Computed values

DFT-PBEsol run on (110)-oriented tetragonal Au2PtMg3 surface in P4/mmm, film thickness 4.5 Å finished: calculated band gap = 0.00 eV
DFT-HSE06 run on (100)-oriented tetragonal AlAuCa surface in P4/nmm, film thickness 10.7 Å finished: calculated band gap = 0.00 eV
DFT-HSE06 run on (100)-oriented tetragonal Ni6SiS2 surface in I4mm, film thickness 3.5 Å finished: calculated band gap = 0.00 eV
DFT-r2SCAN run on TiNiAg in I4mm, (110) surface, 11.2 Å film finished: calculated band gap = 0.00 eV
HISS run on (010)-oriented monoclinic Sn5S6 surface in C2/m, film thickness 16.9 Å finished: calculated band gap = 0.95 eV
LDA (VWN) run on monoclinic ScLiI4 in C2/m, 2D slab, layer count 1 finished: calculated band gap = 1.48 eV
DFT-PBEsol run on (010)-oriented orthorhombic ordered Ge2.5Si1.5C surface in Imm2, film thickness 5.4 Å finished: calculated band gap = 0.00 eV
DFT-HSE06 run on (10-10)-oriented rhombohedral SnInBr3 surface in R-3, film thickness 4.5 Å finished: calculated band gap = 3.62 eV